DFT results

compound; symmetry; method; highest Pa on-site moment magnitude within atom-centered spheres [μB]
K2AgPa2Se6 (potassium silver protactinium selenide); C2/c; hybrid DFT (HSE06); 0.92